PBEsol gives Al1 Li1 O2 [I-42d] a formation energy of -2.74 eV/atom. Experimentally, Al1 Li1 O2 (phase not stated) has a formation enthalpy of -1188.7 kJ/mol (298 K). HSE06 predicts that Sc1 Y1 Zr1 [I4mm] (remark: doubtful: it includes the strain energy of another functional's geometry) has a formation energy of 0.13 eV/atom. PET-MAD-S 1.6 (machine-learned potential) predicts that Nb1 Ru1 Ti1 [I4mm] has a formation energy of -0.45 eV/atom. OFR2 predicts that Fe2 Mn1 Ru1 [I4/mmm] has a formation energy of 0.21 eV/atom. LDA predicts that BaSr3H4As4 [Imm2] has a formation energy of -0.71 eV/atom. optB86b-vdW predicts that Ba3 Lu4 O9 [R3] (remark: doubtful: it includes the strain energy of another functional's geometry) has a formation energy of -3.46 eV/atom. RPA@r²SCAN predicts that S4 Ta1 W1 [P-6m2] has a formation energy of -1.10 eV/atom. r²SCAN gives Zn3 Zr1 [P6_3/mmc] a formation energy of -0.32 eV/atom. r²SCAN+D3(BJ)-ATM gives VMoSi4 [C2/m] a formation energy of -0.47 eV/atom. r²SCAN predicts that As3 Ga1 Ni4 [P-6m2] has a formation energy of -0.31 eV/atom. r²SCAN predicts that Ga1 I4 Na1 [I-4] has a formation energy of -1.04 eV/atom. PBEsol predicts that BaSr2Ga4O9 [R32] has a formation energy of -2.24 eV/atom. rVV10 predicts that Ag1 H1 S1 [Aem2] has a formation energy of -0.16 eV/atom. LDA predicts that As1 Ca3 In1 O3 [P6_3/mmc] has a formation energy of -1.78 eV/atom. r²SCAN predicts that MgSF [C2/m] has a formation energy of -2.30 eV/atom. SG4 gives Ga1 In3 P2 Sb2 [R3m] a formation energy of -0.07 eV/atom. r²SCAN gives As1 Ge1 Ru2 Y1 [I4mm] a formation energy of -0.80 eV/atom. r²SCAN gives Ag2 Ge1 S3 Se1 Zn1 [Cm] a formation energy of -0.45 eV/atom. r²SCAN gives Cl3 Li1 [R-3m] a formation energy of -1.02 eV/atom. LDA predicts that C1 Ge6 Sn1 [Pm] (remark: doubtful: it includes the strain energy of another functional's geometry) has a formation energy of 0.33 eV/atom. PBEsol predicts that Ag1 F4 Rb3 [Immm] has a formation energy of -2.19 eV/atom. WC gives Ba1 Mg1 O2 [P3_121] a formation energy of -2.75 eV/atom. SevenNet-l3i5+D3(BJ) (machine-learned potential) predicts that Ge1 Sb1 Te3 [R-3] has a formation energy of -0.10 eV/atom. PBEsol predicts that Ag2 Ca1 In1 [Fm-3m] has a formation energy of -0.31 eV/atom.